isolated neutral Be–Ge diatomic system, vs. Ecm, classical scattering on the repulsive part of V(r), lowest state found by scalar-relativistic CCSD(T) (remark: not checked against measurements) → momentum-transport cross section for collisions at 100 eV 1.92 Å², momentum-transport cross section for collisions at 300 eV 1.00 Å², momentum-transport cross section for collisions at 1000 eV 0.423 Å², momentum-transport cross section for collisions at 3000 eV 0.164 Å²
the reaction CH2C(C)CHC* → CH2CCHC* + C* on Ru(0001) precovered with 9.8 O per nm², 1.02 nm² cell by optB88-vdW//rev-vdW-DF2 (remark: the same calculation in rev-vdW-DF2 missed its lab check on clean surfaces' barriers; the layer rearranges into a higher form than its reference, and a lower one may exist; the barrier may be too high, as the path starts above the reactants' lowest state) → forward activation barrier from the adsorbed reactant 2.03 eV, reverse activation barrier from the separately adsorbed products 0.93 eV